Computed values

When the neutral point defect v<sub>S</sub> (6-fold site) in rhombohedral Ca<sub>3</sub>Y<sub>3</sub>AgS<sub>8</sub> [R-3m, no. 166] (30-atom cell) is calculated with GGA-PBEsol, the calculated widest gap near the Fermi level is 0.283 eV and the calculated gap between filled and empty levels is 0.283 eV. We ran HSE on the point defect Au<sub>Cd</sub> in orthorhombic TlCdZrF<sub>7</sub> [Cmcm, no. 63] (1 in 4) and found that its calculated widest gap near the Fermi level is 2.862 eV, its calculated gap between filled and empty levels is 2.862 eV, its net spin moment of the cell is 1 μB and its largest spin moment on one atom is 0.683 μB. When the point defect Lu<sub>Sc</sub> in hexagonal CsScS<sub>2</sub> [P6<sub>3</sub>/mmc, no. 194] (1 in 8) is calculated with GGA-PBEsol, the calculated widest gap near the Fermi level is 1.553 eV and the calculated gap between filled and empty levels is 1.553 eV. We ran LDA on the neutral point defect Cd<sub>Zn</sub> (site 2 of 2) in trigonal MgCdZn<sub>4</sub>O<sub>6</sub> [P3, no. 143] (36-atom cell) and found that its calculated widest gap near the Fermi level is 0.736 eV and its calculated gap between filled and empty levels is 0.736 eV. We ran HSE12 on LaScBi2O6 [#146] and found that its calculated widest gap near the Fermi level is 4.670 eV and its calculated gap between filled and empty levels is 4.670 eV. When the neutral point defect Cd<sub>Hg</sub> in triclinic CdHgZn<sub>2</sub>Se<sub>4</sub> [P1, no. 1] (32-atom cell) is calculated with GGA-PBEsol, the calculated widest gap near the Fermi level is 0.314 eV and the calculated gap between filled and empty levels is 0.314 eV. We ran HSE on rhombohedral Ga<sub>7</sub>P<sub>4</sub>As<sub>2</sub>Sb [R3m, no. 160] and found that its calculated widest gap near the Fermi level is 0.600 eV and its calculated gap between filled and empty levels is 0.600 eV. When Cd substituting for Zn in ZnGa2Se4 [P-42m] (25% Cd) is calculated with DD-PBE0, the calculated widest gap near the Fermi level is 2.060 eV and the calculated gap between filled and empty levels is 2.060 eV. In the lab, undoped ZnGa2Se4 (phase not stated) shows a band gap of 2.2 eV (298 K, approximate). When the neutral point defect v<sub>Ga</sub> in orthorhombic ZnGa<sub>2</sub>SnN<sub>4</sub> [Pmm2, no. 25] (32-atom cell) is calculated with HISS (remark: doubtful), the calculated widest gap near the Fermi level is 1.318 eV. We ran LDA on As substituting for S (site 4 of 8) in ZrSn3S8 [P3m1] (1 in 24) (remark: doubtful: the moment doesn't fit the electron count, so bands are partly filled on this k-mesh) and found that its calculated widest gap near the Fermi level is 0.447 eV and its calculated gap between filled and empty levels is 0.000 eV. We ran v2-sregTM on I substituting for Se (site 4 of 4) in HfZrS2Se2 [P3m1] (1 in 16) (remark: doubtful: the moment doesn't fit the electron count, so bands are partly filled on this k-mesh) and found that its calculated widest gap near the Fermi level is 0.568 eV and its calculated gap between filled and empty levels is 0.000 eV. When the point defect As<sub>N</sub> in trigonal RuCd<sub>2</sub>C<sub>6</sub>N<sub>6</sub> [P-31m, no. 162] (1 in 18) is calculated with DD-RSH-CAM, the calculated widest gap near the Fermi level is 4.592 eV and the calculated gap between filled and empty levels is 4.592 eV. We ran DD-RSH-CAM on P substituting for S (site 3 of 3) in ZrSn2S3Se3 [P3m1] (1 in 12) (remark: doubtful) and found that its calculated widest gap near the Fermi level is 0.451 eV. When Pd substituting for Al in delafossite CuAlO2 [R-3m] (1 in 13) is calculated with HSE (remark: doubtful), the calculated widest gap near the Fermi level is 1.270 eV. We ran HSE12 on orthorhombic Cu<sub>2</sub>ZnSiS<sub>4</sub> [Pmn2<sub>1</sub>, no. 31] and found that its calculated widest gap near the Fermi level is 3.098 eV and its calculated gap between filled and empty levels is 3.098 eV. In experiments on Cu2ZnSiS4 (Pmn21), the band gap is 3.04 eV (orthorhombic, wurtzite-derived). When Cd4SSe2Te [Pma2] is calculated with HISS, the calculated widest gap near the Fermi level is 1.633 eV and the calculated gap between filled and empty levels is 1.633 eV. We ran HSE on monoclinic Ba<sub>2</sub>TiSe<sub>4</sub> [P2<sub>1</sub>/m, no. 11] and found that its calculated widest gap near the Fermi level is 2.752 eV and its calculated gap between filled and empty levels is 2.752 eV. When the point defect Au<sub>Ag</sub> in wurtz-stannite AgCd<sub>2</sub>GaS<sub>4</sub> (1 in 4) is calculated with HSE12s, the calculated widest gap near the Fermi level is 2.371 eV and the calculated gap between filled and empty levels is 2.371 eV. Experiment gives undoped AgCd2GaS4 (orthorhombic, Pmn21) an optical gap of 2.15 eV (300 K). We ran r²SCANh on tetragonal AgCu<sub>2</sub>PS<sub>4</sub> [I-42m, no. 121] and found that its calculated widest gap near the Fermi level is 2.372 eV and its calculated gap between filled and empty levels is 2.372 eV. We ran HSE06+SOC on the neutral point defect v<sub>Br</sub> (site 3 of 3) in monoclinic NbSeBr<sub>3</sub> [P2/c, no. 13] (40-atom cell) (remark: doubtful) and found that its calculated widest gap near the Fermi level is 1.378 eV. We ran HSE on N substituting for O (site 4 of 6) in CdZn2O3 [Pm] (16.7% N) and found that its calculated widest gap near the Fermi level is 0.234 eV and its calculated gap between filled and empty levels is 0.000 eV. We ran HSE on the point defect Cd<sub>Zn</sub> in cubic In<sub>2</sub>MnZnF<sub>6</sub> [Fm-3m, no. 225] (1 in 4) (remark: doubtful: the cells may differ in a second way, such as a distortion that only some of them made, so their differences needn't come from the stated change) and found that its calculated widest gap near the Fermi level is 3.476 eV and its calculated gap between filled and empty levels is 3.476 eV. When the point defect In<sub>B</sub> in tetragonal Ag<sub>2</sub>AlBS<sub>4</sub> [I-4, no. 82] (1 in 5) is calculated with DD-r²SCANH, the calculated widest gap near the Fermi level is 3.420 eV and the calculated gap between filled and empty levels is 3.420 eV. We ran M06 on Rb substituting for K in KH2N [P21212] (1 in 16) and found that its calculated widest gap near the Fermi level is 4.290 eV and its calculated gap between filled and empty levels is 4.290 eV. When P substituting for O (site 2 of 4) in CaAl2O4 [P21/m] (12.5% P) is calculated with GGA-PBEsol, the calculated widest gap near the Fermi level is 2.132 eV and the calculated gap between filled and empty levels is 0.000 eV. When the neutral point defect Li<sub>i</sub> in triclinic InHS [P-1, no. 2] (24-atom cell) is calculated with HSE06+D3(BJ), the calculated widest gap near the Fermi level is 1.863 eV and the calculated gap between filled and empty levels is 0.000 eV. When the neutral point defect Bi<sub>P</sub> in trigonal CaMg<sub>2</sub>PBi [P3m1, no. 156] (45-atom cell) is calculated with LDA, the calculated widest gap near the Fermi level is 0.524 eV and the calculated gap between filled and empty levels is 0.524 eV. We ran DSH on the point defect Sr<sub>K</sub> (site 1 of 2) in rhombohedral K<sub>2</sub>ScTlCl<sub>6</sub> [R3, no. 146] (1 in 8) and found that its calculated widest gap near the Fermi level is 5.318 eV, its net spin moment of the cell is 1 μB and its largest spin moment on one atom is 0.222 μB. When the neutral point defect v<sub>Se</sub> (site 2 of 4) in a sheet of InGa<sub>3</sub>Se<sub>4</sub> (32-atom cell) is calculated with HISS, the calculated widest gap near the Fermi level is 1.635 eV and the calculated gap between filled and empty levels is 1.635 eV. When a neutral Li interstitial in Sr2ScSbO6 [C2/m] (30-atom cell) is calculated with GGA-PBEsol, the calculated widest gap near the Fermi level is 3.486 eV and the calculated gap between filled and empty levels is 0.000 eV. When Ga substituting for Cd in zinc-blende CdSe [F-43m] (1 in 16) is calculated with r²SCAN, the calculated widest gap near the Fermi level is 0.933 eV and the calculated gap between filled and empty levels is 0.000 eV. When undoped CdSe (zincblende, F-43m) is measured, the band gap is 1.7 eV (300 K). When tetragonal KNaMg<sub>2</sub>Bi<sub>2</sub> [P4mm, no. 99] is calculated with HSE, the calculated widest gap near the Fermi level is 0.713 eV and the calculated gap between filled and empty levels is 0.713 eV.